Task: estimate the vdW-DF-cx result for Ta2MoSe8 in Cmmm.
Answer: formation energy -0.2 eV per atom